DFT results

O-site Cl dopant in a-InGaZnO4 (3 K/ps quench), EF = EC, with ½Cl2 and ½O2 as reference states
functional: HISS
remark: a learned potential made the glass; not checked against measurements
site-to-site variation (standard deviation) of ΔHf for the defect with charge +1: 0.64 eV